Computed values

According to HSE, trigonal MgZn5S5Te (P3m1) has an a-axis lattice constant of 3.948 angstrom and a c of 19.43 angstrom.
At the r2SCAN+rVV10 level, neutral nitrogen at an interstitial site (N_{i}) in tetragonal CrNi14Cu (P4/mmm) (cell size N_atoms = 32) shows a DOS near EF (about ±0.4 eV) of 1.114 states/eV per atom, a spin polarization near the Fermi level of -48.44 %, a net μ_spin per cell of 21.7 Bohr magnetons and a largest single-site spin moment (m_max) of 2.554 Bohr magnetons.
At the HSE level, the (11-20) surface of rhombohedral BaCeO3 (R-3c) (6.2 Å film) shows an EA of 1.76 eV.
According to r²SCAN, tetragonal Ga4Si2TeSe (I-4) has a volume per atom of 24.4 Å^3/atom.
At the HSE level, a neutral P vacancy in AuGeP2 (I-42d) (32-atom cell) shows a DOS near EF (about ±0.4 eV) of 0.346 states/eV per atom.
According to rSCAN, a two-dimensional structure of monoclinic Sb4STe5 (C2/m) (2-layer) has an EA of 4.36 eV.
According to GGA-PBEsol, arsenic on the oxygen site (AsO) (next to 4 La) in pyrochlore lanthanum stannate (1 of 28 replaced) has a net μ_spin per cell of 1 Bohr magnetons and a largest single-site spin moment (m_max) of 0.413 Bohr magnetons.
According to r²SCAN, a neutral arsenic-on-gallium antisite defect (AsGa) (next to 2 As and 2 Sb) in orthorhombic Ga2Al2AsSb3 (Pmm2) (32-site supercell, all Δμ = 0 relative to the elemental phases) has an E_form of 1.57 eV.
At the HISS level, triclinic CsSnGaF6 (P1) shows a calculated largest energy gap near the Fermi level of 6.069 eV and a calculated E_gap (HOMO-LUMO) of 6.069 eV.
According to HISS, a (110)-oriented surface of tetragonal Ti3MnPd4 (P4/mmm) (film thickness 8.7 Å) has a DOS near EF (about ±0.2 eV) of 0.380 states/eV per atom.
At the HSE level, a neutral Rh vacancy (5-fold site) in MgRh6Si4 (P-6m2) (33-atom cell) shows a DOS near EF (about ±0.4 eV) of 0.267 states/eV per atom.
At the AM05 level, SnGe3STe2Se (P1) shows a formation energy of -0.21 eV/atom.